Calculated properties

Q: What does DFT (r2SCAN) give for Ga₂O₅Ti [P2₁/c, no. 14] (no spin)?
A: The volume per atom is 10.8 Å^3/atom.

Task: estimate the DFT (r2SCAN) result for Ba3In [Pnma].
Answer: volume per atom 53.0 Å^3/atom